First-principles data

[HSE06 on r2SCAN geometries] amorphous Ga-Zn-O with Ga:Zn = 1:2, Zn atom (bonded to 4 O; 3.51 Å from the defect) at an O vacancy with one H 2.1 Å away (charge +1; as H on metal; the missing O was bonded to 3 Ga; the metals nearest to the vacant site are Ga at 1.9 Å, Ga at 2.2 Å, Ga at 2.4 Å, Zn at 2.6 Å and Zn at 2.7 Å) (remark: such values missed their lab check; a learned potential made the glass): quadrupole coupling C_Q of ⁶⁷Zn = 29.7 MHz
[DFT (r2SCAN)] amorphous Ga-Zn oxide (Ga:Zn = 1:5), Zn atom (bonded to 4 O; 2.57 Å from the defect) (the lower in coupling of 2 such) at interstitial H (charge +1; as a hydroxyl; nearest metals Zn at 2.3 Å, Zn at 2.3 Å, Zn at 2.5 Å, Zn at 2.6 Å and Zn at 2.6 Å) (remark: such values missed their lab check; a learned potential made the glass): quadrupole coupling C_Q of ⁶⁷Zn = 26.0 MHz, field-gradient asymmetry η = 0.58